{"formula": "Ge5Si", "sg": "P21", "case": "Mn substituting for Si, 1 in 4", "xc": "PBE", "remark": "doubtful: it includes the strain energy of another functional's geometry", "energy of substitution [eV]": 1.5}
{"formula": "Li2TaNbO6", "sg": "R3", "case": "Cd substituting for Li (site 1 of 2), 1 in 8", "xc": "PET-OMat-S (machine-learned potential)", "energy of substitution [eV]": 2.9}
{"formula": "WC-type WN", "case": "substitutional Mo impurity at the W site (Mo_W), 1 in 18", "xc": "PBEsol", "energy of substitution [eV]": -0.6}
{"formula": "MoSeTe", "sg": "P-6m2", "case": "substitutional W impurity at the Mo site (W_Mo) (next to 6 Se), 1 in 8", "xc": "rev-vdW-DF2", "energy of substitution [eV]": 0.4}
{"formula": "chalcopyrite CdGeP2", "sg": "I-42d", "case": "Mg substituting for Cd, 1 in 8", "xc": "r²SCAN", "energy of substitution [eV]": -1.0}
{"formula": "ordered Ge0.75Si0.25O2", "sg": "C2/m", "case": "substitutional Al impurity at the Ge site (Al_Ge) (site 1 of 2), 1 in 9", "xc": "PBEsol", "remark": "doubtful", "energy of substitution [eV]": -1.9}
{"formula": "Nb3CN2", "sg": "P-6m2", "case": "substitutional Mo impurity at the Nb site (Mo_Nb) (next to 3 C and 3 N), 1 in 12", "xc": "SevenNet-0 (machine-learned potential)", "energy of substitution [eV]": 0.9}
{"formula": "Ga2AlAsSb2", "sg": "P3m1", "case": "substitutional Sn impurity at the Al site (Sn_Al), 1 in 4", "xc": "MS2", "remark": "doubtful: it includes the strain energy of another functional's geometry", "energy of substitution [eV]": 1.2}
{"formula": "ZrGe3Si2N8", "sg": "Imm2", "case": "substitutional Ga impurity at the Ge site (Ga_Ge) (6-fold site), 1 in 6", "xc": "LDA", "remark": "doubtful: it includes the strain energy of another functional's geometry", "energy of substitution [eV]": 1.1}
{"formula": "ordered Ge0.5Si2.5N4", "sg": "I-4", "case": "substitutional O impurity at the N site (O_N) (next to 1 Ge and 2 Si), 1 in 16", "xc": "PBE+D3(BJ)", "remark": "doubtful: it includes the strain energy of another functional's geometry", "energy of substitution [eV]": -0.1}
{"formula": "CoNiSi4", "sg": "P4/mmm", "case": "substitutional Pt impurity at the Ni site (Pt_Ni), 1 in 4", "xc": "PBEsol", "energy of substitution [eV]": 0.3}
{"formula": "ilmenite-type ZnSnO3", "case": "substitutional Al impurity at the Sn site (Al_Sn), 1 in 8", "xc": "PBE+D3(BJ)", "remark": "doubtful: it includes the strain energy of another functional's geometry", "energy of substitution [eV]": -1.6}
{"formula": "In4P2AsSb", "sg": "P1", "case": "Sn substituting for Sb, 1 in 4", "xc": "PET-OMat-S (machine-learned potential)", "energy of substitution [eV]": 0.7}
{"formula": "RuCuAl", "sg": "F-43m", "case": "substitutional Sn impurity at the Al site (Sn_Al), 1 in 8", "xc": "AM05", "remark": "doubtful: it includes the strain energy of another functional's geometry", "energy of substitution [eV]": 0.4}
{"formula": "WVS3Se", "sg": "P3m1", "case": "substitutional As impurity at the Se site (As_Se), 1 in 4", "xc": "PET-OMat-S (machine-learned potential)", "remark": "doubtful: it includes the strain energy of another functional's geometry", "energy of substitution [eV]": 1.2}
{"formula": "K4CdAs2", "sg": "R-3m", "case": "substitutional Ba impurity at the K site (Ba_K) (10-fold site), 1 in 16", "xc": "LDA", "remark": "doubtful: it includes the strain energy of another functional's geometry", "energy of substitution [eV]": -0.4}